DFT results

[r²SCAN] Pd₈SiAs₂ (C2/m): abs. cross section per particle volume (small sphere in water, 400–700 nm) = 18 μm²/μm³, abs. cross section per particle volume (small sphere in water, 700–1350 nm) = 5.2 μm²/μm³
[r²SCAN] Al₂PtNi (P4/mmm): abs. cross section per particle volume (small sphere in water, 400–700 nm) = 21 μm²/μm³, abs. cross section per particle volume (small sphere in water, 700–1350 nm) = 7.2 μm²/μm³
[r²SCAN] CoNi2Al3 (P4/mmm): abs. cross section per particle volume (small sphere in water, 400–700 nm) = 20 μm²/μm³, abs. cross section per particle volume (small sphere in water, 700–1350 nm) = 9.2 μm²/μm³
[r²SCAN] Ni₃ScSi₂ (P6/mmm): abs. cross section per particle volume (small sphere in water, 400–700 nm) = 15 μm²/μm³, abs. cross section per particle volume (small sphere in water, 700–1350 nm) = 6.9 μm²/μm³